Computed values

| compound | space group | theory | formation energy [eV/atom] |
|---|---|---|---|
| Cs3 F9 Mg2 Mn1 | P63/mmc | PBE+U | -3.3 |
| Hg3 Se2 Te1 | P-3m1 | PET-OMat-S (machine-learned potential) | 0.0 |